{"compound": "Mn3TeO6", "space_group": "R-3", "method": "HSE06", "calculated smallest direct band-gap energy E_g,dir [eV]": 2.69, "ρ [g/cm3]": 5.33, "energy relative to the most stable decomposition products [meV/atom]": 17, "experiment": "density 5.31 g/cm³ (Mg3TeO6 type, X-ray density)"}
{"compound": "Ir2O3", "space_group": "R-3c", "method": "HSE06", "calculated smallest direct band-gap energy E_g,dir [eV]": 2.77}
{"compound": "Au4Sb2O5", "space_group": "Pnna", "method": "HSE06", "calculated smallest direct band-gap energy E_g,dir [eV]": 2.43}
{"compound": "Ga2GeTe", "space_group": "I-42d", "method": "r²SCAN", "calculated smallest direct band-gap energy E_g,dir [eV]": 0.69}